Computed values

orthorhombic FeGeSi (Fmmm), +3% equibiaxial strain in (001), other strain components zero by PBEsol -> magnetic moment 0.0 μB per atom
rhombohedral BaCo2AsPO8 (R3), (0001) in-plane biaxial strain of -2% by PBE -> magnetic moment 0.5 μB per atom
tetragonal Sn2FeNbO6 (P4/mmm) by PBEsol -> magnetic moment 0.3 μB per atom
tetragonal Co6Cd2CN (P4/mmm) by r2SCAN -> magnetic moment 0.9 μB per atom
hexagonal Sc2Ni2N3Cl3 (P-6m2) by PBE -> magnetic moment 0.2 μB per atom
InCr3O4Cl4, two-dimensional crystal by PBEsol -> magnetic moment 0.7 μB per atom
tetragonal Fe2Co3Ni3 (P-4m2) by PBEsol -> magnetic moment 1.5 μB per atom
V2MoReSeS7, sheet by PBEsol -> magnetic moment 0.1 μB per atom
orthorhombic FeSnF4 (Cmmm) by PBE -> magnetic moment 0.7 μB per atom
tetragonal GdCo4B4 (P4_2/nmc) by PBE+U -> magnetic moment 0.8 μB per atom
orthorhombic NaBaCrO3 (Cmce) by PBE+U -> magnetic moment 0.0 μB per atom
cubic Ti3AlN4 (Pm-3m), in the Sc3AlN4 lattice by PBEsol -> magnetic moment 0.0 μB per atom